DFT results

Calculations on FeNi5W2 (space group I4/mmm) with TM (remark: doubtful: it includes the strain energy of another functional's geometry) yield an enthalpy of formation of 0.08 eV atom⁻¹.